Computed values

| crystal | symmetry | case | theory | off-center displacement of S [angstrom] |
|---|---|---|---|---|
| Al | No. 225 | H_i-S_Al defect pair (S off-center), 108-site supercell, H–S distance 2.65 Å, 2 shared host neighbors, H coordinated by 4 Al and S by 3 Al | r2SCAN | 0.71 |